According to DFT-HSE06, Ga5P3Te3 (space group Pmm2) has a cutoff MFP giving half of the total lattice thermal conductivity at 300 K by the BTE with the HSE06 hybrid functional of 36.3 nm and a proportion of heat-carrying phonon scattering due to 4-phonon interactions at 300 K (Peierls-Boltzmann equation, HSE06 hybrid functional) of 14.9 %.
According to G0W0 from r2SCAN, In4PtSr (space group Cmcm) has a G0W0 quasiparticle lifetime of electrons 2 eV above the Fermi level of 12.37 fs, an electron inelastic mean free path λ at 2 eV in the G0W0 approximation of 7.0 nm, an electron inelastic mean free path λ at 5 eV in the G0W0 approximation of 1.4 nm, a G0W0 hole lifetime at 2 eV of 7.4 fs and a hot-hole inelastic mean free path λh at 2 eV from one-shot GW of 3.6 nm.
According to r2SCAN+rVV10, AuInZr (space group F-43m) has a magnetic moment per atom of 0.00 Bohr magnetons per atom.
According to DFT-r2SCAN, B2Nb3 (space group P4/mbm) has a formation energy per atom of -0.72 eV/atom.
According to r2SCAN, from the optical spectrum, CaGeRu (space group P4/nmm) has an intraband plasma energy ħω_p of 2.21 eV.
At the DFT-r2SCAN level, A15 Mo3Al (space group Pm-3n) shows a formation energy per atom of -0.26 eV/atom.
According to r2SCAN+rVV10, the (11-1) surface of BaSn3S4 (space group Pm) has an E_surf of 0.43 J/m2.
At the r2SCAN+U+rVV10 level, BaCl12Mn4 (space group Im-3) shows a shear modulus of 18 GPa and an elastic modulus of 45 GPa.